DFT results

Within r2SCAN, a V_{Na}^{×} center in tetragonal Na6WN4 (P4_2/nmc, tetragonal) is found to have a total magnetic moment change ΔM upon vacancy formation of 0.00 μB.
Mo2Au2CO2 (R-3m) was studied in PBEsol, where its E_form equals -0.88 eV atom⁻¹.
Within HSEsol, tetragonal PbCu15ZnGa8Al7Te32 (P-4, tetragonal) is found to have a computed band gap of 0.93 eV.
Within r2SCAN, the (100) surface of Mn4Sn3 (Pnma) is found to have a work function φ of 4.40 eV.